First-principles data

r2SCAN+rVV10 run on Pb6H18F2N2Pd [C2/m] finished: mean distance from the Pb site to its first shell of neighbours = 1.774 Å
r2SCAN run on Ni3Pb4 [C2/m] finished: mean distance from the Pb site to its first shell of neighbours = 2.786 Å
r2SCAN run on Pb2NbN3 [C2/c] finished: mean distance from the Pb site to its first shell of neighbours = 2.658 Å